osbornite (titanium nitride) by GFN1-xTB (tight binding) → polycrystalline longitudinal sound velocity 8.187 km/s, speed of sound (shear waves, polycrystal) 4.300 km/s, Debye temperature derived from elastic moduli 684.1 K [measured: longitudinal speed of sound = 9.4 km/s (Brillouin scattering), transverse speed of sound = 5.72 km/s (Brillouin scattering), Debye temperature = 650 K]
LiGa (space group Fd-3m, no. 227) by PET-MAD-S 1.6 (machine-learned potential) → polycrystalline longitudinal sound velocity 4.809 km/s, speed of sound (shear waves, polycrystal) 2.988 km/s, Debye temperature derived from elastic moduli 399.8 K
rock-salt germanium selenide by DFT (LDA) → polycrystalline longitudinal sound velocity 4.839 km/s, speed of sound (shear waves, polycrystal) 2.939 km/s, Debye temperature derived from elastic moduli 351.0 K
B2 NiAl (space group Pm-3m) by EAM (force field) → polycrystalline longitudinal sound velocity 6.338 km/s, speed of sound (shear waves, polycrystal) 3.285 km/s, Debye temperature derived from elastic moduli 487.0 K
fcc nickel by EAM (force field) → polycrystalline longitudinal sound velocity 5.870 km/s, speed of sound (shear waves, polycrystal) 3.181 km/s, Debye temperature derived from elastic moduli 476.5 K [measured: longitudinal speed of sound = 6040 m/s (298 K), transverse speed of sound = 3 km/s (isotropic), Debye temperature = 450 K (low-temperature value)]
BAlSb2 (space group P-4m2, no. 115) by DFT-PBE (remark: doubtful: the k-mesh, or the interpolation on it, may be too coarse) → polycrystalline longitudinal sound velocity 4.830 km/s, speed of sound (shear waves, polycrystal) 2.715 km/s, Debye temperature derived from elastic moduli 312.4 K
Ca6BiPbN2 (space group Fm-3m, no. 225) by PET-OMat-S (machine-learned potential) → polycrystalline longitudinal sound velocity 4.749 km/s, speed of sound (shear waves, polycrystal) 2.940 km/s, Debye temperature derived from elastic moduli 335.4 K
spinel zirconium(IV) nitride by PET-MAD-S 1.6+D3(BJ) (machine-learned potential) → polycrystalline longitudinal sound velocity 7.754 km/s, speed of sound (shear waves, polycrystal) 4.082 km/s, Debye temperature derived from elastic moduli 571.6 K
bcc tantalum by SevenNet-l3i5 (machine-learned potential) → polycrystalline longitudinal sound velocity 3.706 km/s, speed of sound (shear waves, polycrystal) 1.140 km/s, Debye temperature derived from elastic moduli 146.7 K [measured: longitudinal speed of sound = 4.1 km/s (polycrystal, 293 K), transverse speed of sound = 2036 m/s (293 K), Debye temperature = 245 K (bcc, calorimetric, approximate)]
vacancy-ordered double perovskite cesium hexachlorostannate by MACE-MPA-0 (machine-learned potential) → polycrystalline longitudinal sound velocity 2.319 km/s, speed of sound (shear waves, polycrystal) 1.375 km/s, Debye temperature derived from elastic moduli 139.1 K
fcc iridium (space group Fm-3m, no. 225) by GFN1-xTB (tight binding) → polycrystalline longitudinal sound velocity 4.129 km/s, speed of sound (shear waves, polycrystal) 2.284 km/s, Debye temperature derived from elastic moduli 305.5 K [measured: longitudinal speed of sound = 5.38 km/s (298 K), transverse speed of sound = 3050 m/s (fcc), Debye temperature = 420 K (low-temperature value)]
Ti3InN4 (space group Pm-3m) by DFT-PBE → polycrystalline longitudinal sound velocity 8.254 km/s, speed of sound (shear waves, polycrystal) 4.733 km/s, Debye temperature derived from elastic moduli 714.5 K
Pb2TiNbO6 (space group P4/mmm, no. 123) by DFT-PBEsol → polycrystalline longitudinal sound velocity 5.875 km/s, speed of sound (shear waves, polycrystal) 3.030 km/s, Debye temperature derived from elastic moduli 433.6 K
ordered Ge0.2Si0.8C (space group Cm, no. 8) by GFN1-xTB (tight binding) → polycrystalline longitudinal sound velocity 10.24 km/s, speed of sound (shear waves, polycrystal) 6.089 km/s, Debye temperature derived from elastic moduli 890.2 K
NiCd4 (space group Im-3m, no. 229) by PET-OMat-S (machine-learned potential) → polycrystalline longitudinal sound velocity 3.454 km/s, speed of sound (shear waves, polycrystal) 1.891 km/s, Debye temperature derived from elastic moduli 221.3 K
RbAu (rubidium auride) (space group Pm-3m, no. 221), lattice fixed to that of CsAu by PET-OMat-S (machine-learned potential) → polycrystalline longitudinal sound velocity 1.502 km/s, speed of sound (shear waves, polycrystal) 0.911 km/s, Debye temperature derived from elastic moduli 86.37 K